First-principles data

[PBEsol] ordered EuGa0.5Al1.5 (R-3m, rhombohedral), neutral antisite Ga on the Al sublattice, 24-atom cell: density of states within about 0.4 eV of the Fermi level = 1.307 states/eV per atom, spin polarisation near the Fermi level = 65.97 %, net spin moment of the cell = 55.58 μB, largest spin moment on one atom = 6.529 μB
[vdW-DF] Mo2SiGe3 (Pmc21): density of states within about 0.4 eV of the Fermi level = 0.129 states/eV per atom